We ran RPBE on rescaled r2SCAN geometries on a free-standing (100) nanofilm (thickness 1.1 nm) of Mo [Im3̄m] (7 ML, T = 300 K, I ∥ [011]) (remark: not checked against measurements; functionals differ widely on its moments) and found that its Sharvin conductance per unit width with E_F shifted by -0.2 eV is 10.9 G₀/nm, its Sharvin conductance per unit width with E_F shifted by -0.1 eV is 13.5 G₀/nm, its Sharvin conductance per unit width with E_F shifted by +0.1 eV is 14.5 G₀/nm and its Sharvin conductance per unit width with E_F shifted by +0.2 eV is 14.4 G₀/nm.
We ran DD-PBE0 + transition-state theory with r2SCAN prefactors on oxygen vacancy, low-density amorphous InGaZnO₄, 5.53 g/cc (S8 (168-atom structural model)) (remark: a learned potential made the glass; not checked against measurements) and found that its E_a of defect diffusion in charge state +2, 100–400 °C is 1.22 eV and its common logarithm of the pre-exponential diffusion constant D₀ in cm² s⁻¹, charge state +2, 100 to 400 °C is -2.7.
We ran a collision-limit estimate on ωB97M(2)//PBE0-D3(BJ) on the gas-phase reaction BF(OH)2 → B(OH)2 + F (remark: not checked against measurements) and found that its upper-limit estimate of log10(k_∞ / s⁻¹) at T = 200 °C is -60.0, its upper-limit estimate of log10(k_∞ / s⁻¹) at T = 300 °C is -46.5 and its upper-limit estimate of log10(k_∞ / s⁻¹) at T = 400 °C is -37.0.
When a sulfur substitutional on oxygen (SO) in m-ZrO₂ (O site with Zr coordination number 3 and average bond distance 2.09 Å, supercell moment 0 μB for charge +6, 1 μB for charge +5, metastable atomic arrangement for charge +5) is calculated with DFT-r2SCAN (remark: it has rearranged away from the named sites; one charge is never the lowest (negative U); an unsure charge correction; such values missed their lab check), the energy released on relaxing charge state +6 from the equilibrium geometry of charge state +5 to its own is 0.84 eV, the S_HR in charge state +6, from the geometry of charge state +5 is 17, the effective vibrational energy ħΩ of the charge +6 state along the +6/+5 configuration coordinate is 41 meV and the effective vibrational energy ħΩ of the charge +5 state along the +6/+5 configuration coordinate is 36 meV.
We ran r2SCAN+rVV10 on rutile TiO2 with 1 Sn for Ti in 8 formula units ((110) film clamped to the lattice of IrO2, space group P1) (remark: not checked against measurements) and found that its effective coordination number of Sn is 5.9, its maximum Sn displacement from the ideal position is 0.01 Å and its maximum O displacement from the ideal position is 0.09 Å.
We ran scalar-relativistic PBE0 on a two-atom system of uncharged Zr and Rh in free space (lowest-energy electronic solution found, head-on encounter, energy as E_CM) (remark: not checked against measurements) and found that its minimum interatomic separation R_min in a collision at 1 eV is 1.643 Å, its minimum interatomic separation R_min in a collision at 3 eV is 1.596 Å, its minimum interatomic separation R_min in a collision at 10 eV is 1.489 Å, its minimum interatomic separation R_min in a collision at 30 eV is 1.332 Å, its minimum interatomic separation R_min in a collision at 100 eV is 1.114 Å and its minimum interatomic separation R_min in a collision at 300 eV is 0.904 Å.
When an ordered monolayer of the thiol C10H5F17S (R-SH → RS* + ½ H2, R = 1H,1H,2H,2H-perfluorodecyl) on bare Au(111) (2.75 molecules per nm², 1 per cell) is calculated with rev-vdW-DF2 (remark: this kind of calculation missed its lab check; without the metal adatoms that real thiolates bind; such changes were mostly too negative; without the herringbone reconstruction), the ΔΦ is -0.25 eV.
When gaseous CrO2H(OiPr)⁻ (doublet, anion of: hydrido(isopropoxo)dioxochromium) is calculated with ωB97X-D3(BJ), the shortest Cr–O bond length (central atom to ligand) is 1.590 Å, the longest Cr–O distance from the central atom to a ligand is 1.839 Å, the center–ligand internuclear distance R(Cr–H) is 1.587 Å, the minimum H-Cr-O angle is 99 deg, the largest H–Cr–O bond angle is 103 deg and the smallest oxygen–chromium–oxygen angle is 112 deg.
When (1-ethyl-1,4-cyclohexadiene)(ethylbenzene)ruthenium adsorbed on a full inhibitor layer of butanethiol (bound by BuSH → C4H9S* + ½ H2; 5.6 per nm²), less one molecule per cell, on bare TiN(100) slab (supercell area 1.78 nm², p_gas = 10 Pa) is calculated with transition-state theory on optB88-vdW//r2SCAN+rVV10 (remark: not checked against measurements; the reference layer relaxed to a lower form; with estimated vibrations), the log₁₀ of the equilibrium fractional surface coverage of the undissociated molecule at 250 °C, reactions excluded is -7.5.
We ran harmonic transition-state theory on optB88-vdW//rev-vdW-DF2 on the reaction WOF4* + SiI3* → WOF3* + SiFI3* on Si-terminated tetragonal WSi2(112) (remark: the same calculation in rev-vdW-DF2 missed its lab check on barriers; further bonds break past the saddle) and found that its log10 k_fwd (s⁻¹ per site, unit coverages) at 200 °C is 8.4, its log10 k_fwd (s⁻¹ per site, unit coverages) at 300 °C is 9.2, its log10 k_fwd (s⁻¹ per site, unit coverages) at 400 °C is 9.8 and its log10 of the reverse rate coefficient in s⁻¹ per surface site at 300 °C, for unit coverages of the reacting species is 2.7.
We ran DFT-r2SCAN on an In atom (bonded to 5 O and 1 H; to 6 O without the defect; 1.98 Å from the defect) at an O vacancy holding two H (charge 0; as two H on metals; the missing O was bonded to 1 In and 2 Ga; nearest metals Ga at 1.8 Å, In at 2.2 Å, Ga at 2.5 Å, Ga at 2.9 Å and Ga at 3.5 Å) in amorphous In-Ga-O with In:Ga = 3:1 (remark: not checked against measurements; a learned potential made the glass; with the core hole its sign may differ) and found that its initial-state ΔBE(In 1s) vs. the In mean in the defect-free film is 0.59 eV and its defect-induced initial-state shift in the In 1s binding energy of the same atom is 0.40 eV.
When gaseous MgMe2 (name: dimethylmagnesium) is calculated with B2GP-PLYP-D3(BJ)//ωB97X-D3(BJ) (remark: not checked against measurements; the ion is at best metastable), the electron affinity E(optimized neutral) − E(optimized anion) is 0.02 eV and the E(neutral) − E(anion) at the anion's equilibrium geometry is 0.39 eV.